Calculated properties

Compound; Case; Theory; Atomic-sphere magnetic moment of the H at t = 1.73 fs [μ_B]; Atomic-sphere magnetic moment of the H at t = 4.29 fs [μ_B]; Atomic-sphere magnetic moment of the H at t = 9.49 fs [μ_B]; Atomic-sphere magnetic moment of the H at t = 16.7 fs [μ_B]; Atomic-sphere magnetic moment of the H at t = 23.25 fs [μ_B]
α-quartz SiO2(0001), bare surface closed by siloxane (Si–O–Si) bridges, with HCl added at 3.5 per nm²; recoil ejection of H from the surface, outermost H atom with 1 H-O bond to the surface, 5.906 eV recoil along the outward surface normal, 1.44 nm² cell, 0 K, single trajectory; r2SCAN molecular dynamics; 0.00; 0.24; 0.35; 0.38; 0.38